Computed values

[r2SCAN+rVV10] (La, V)-codoped t-ZrO2 (P42/nmc) with dopants on 9.38% and 9.38% of cation sites, respectively, stress-free, one quasi-random Zr26La3V3O64 cell (remark: the tetragonal cell is distorted, and is tetragonal only on average): ρ = 5.935 g/cm^3, effective IR-active phonon frequency = 249 1/cm
[rev-vdW-DF2] solid Zr(iPr-amd)2Cl2, molecular crystal, space group P21/c, 8 formula units per primitive cell: mass density = 1.399 g/cm^3, length of the unique-axis lattice vector = 30.635 angstrom
[DFT (PBEsol)] W (Im-3m, #229), random distribution of Ru on the W sublattice, 6.0 per 100 lattice sites: mass density = 19.3 g/cm^3, relative volume difference from the pristine crystal with the same number of sites (uncertain by 0.5 percentage points or more) = -0.7 %
[DFT (PBEsol)] Co2Si (Pnma, #62), randomly distributed Si vacancies, 6.2 per 100 lattice sites, or 19% of the Si sites, begun with parallel moments (remark: not fully relaxed): mass density = 7.86 g/cm^3, relative volume difference from the pristine crystal with the same number of sites (uncertain by 0.5 percentage points or more) = -3.1 %
[rev-vdW-DF2] solid Ru(C9H5F3N3)2(CO)2 (C9H5F3N3 has SMILES FC(F)(F)c1cc(-c2ccccn2)[n-]n1), molecular crystal, space group Pbca, 8 formula units per primitive cell: mass density = 1.879 g/cm^3, minimum cell length = 13.309 angstrom, middle lattice constant = 16.880 angstrom, longest lattice parameter = 18.292 angstrom
[rev-vdW-DF2] solid Fe(C8H12ISi)2 (C8H12ISi has SMILES C[Si](C)(C)[c-]1ccc(I)c1), molecular crystal, space group P21/c, 4 formula units per primitive cell: mass density = 1.874 g/cm^3, length of the unique-axis lattice vector = 9.165 angstrom
[r2SCAN+rVV10] Ge-doped m-Hf0.75Zr0.25O2 (P21/c), 3.12 cat% Ge, stress-free, one quasi-random Hf23Zr8GeO64 cell: ρ = 8.950 g/cm^3, effective IR-active phonon frequency = 346 1/cm
[rev-vdW-DF2] solid Os(C5Me5)(C10H11) (C10H11 has SMILES [CH2-]C(C)=Cc1ccccc1), molecular crystal, space group P21/c, 4 formula units per primitive cell, hypothetical packing copied from the Ru analogue: mass density = 1.861 g/cm^3, length of the unique-axis lattice vector = 7.102 angstrom
[r2SCAN+rVV10] (Sc, W) co-doped monoclinic ZrO2 (P21/c) with 12.5% Sc and 6.25% W on the cation sites, stress-free, one quasi-random Zr26Sc4W2O64 cell: ρ = 5.928 g/cm^3, effective IR-active phonon frequency = 344 1/cm
[DFT (PBEsol)] Ti3Al (P63/mmc, #194), randomly distributed Al vacancies, 6.2 per 100 lattice sites, or 25% of the Al sites (remark: the lattice partly rebuilt itself on relaxing; a cell changed shape, which a film might not allow; not fully relaxed): mass density = 4.36 g/cm^3, relative volume difference from the pristine crystal with the same number of sites (uncertain by 0.5 percentage points or more) = -3.5 %
[DFT (PBEsol)] NiSi (Pnma, #62), random distribution of Pd on the Ni sublattice, 12.0 per 100 lattice sites, or 24% of the Ni sites: mass density = 6.51 g/cm^3, relative volume difference from the pristine crystal with the same number of sites (uncertain by 0.5 percentage points or more) = 5.8 %
[r2SCAN+rVV10] tetragonal (P42/nmc) ZrO2 with Y on 6.25% of the cation sites and H on 3.12% of the anion sites, stress-free, one quasi-random Zr30Y2O62H2 cell: ρ = 6.011 g/cm^3, effective IR-active phonon frequency = 223 1/cm
[rev-vdW-DF2] solid Hf(C5H9N2)4 (C5H9N2 has SMILES CC(=N)C=C(C)[NH-]), molecular crystal, space group P21/c, 8 formula units per primitive cell, hypothetical packing copied from the Zr analogue: mass density = 1.657 g/cm^3, length of the unique-axis lattice vector = 8.209 angstrom
[r2SCAN+rVV10] Pca2₁ ZrO2 with 6.25% Ca on cation sites, compensated by vacancies on 3.12% of O sites, (111) film at 0% biaxial strain, one quasi-random Zr30Ca2O62 cell (remark: the polar phase is strongly distorted): ρ = 5.778 g/cm^3, effective IR-active phonon frequency = 259 1/cm
[DFT (PBEsol)] TiSi2 (Cmcm, #63), O atoms dispersed at random in the lattice interstices, 12.1 per 100 lattice sites, begun on the site that a later DFT search found: mass density = 4.01 g/cm^3, relative volume difference from the pristine crystal with the same number of sites (uncertain by 0.5 percentage points or more) = 8.8 %
[DFT (PBEsol)] Mo3Si (Pm-3n, #223), random distribution of C on the Mo sublattice, 6.2 per 100 lattice sites, or 8% of the Mo sites (remark: many defects may have changed form on relaxing): mass density = 8.76 g/cm^3, relative volume difference from the pristine crystal with the same number of sites (uncertain by 0.5 percentage points or more) = -2.0 %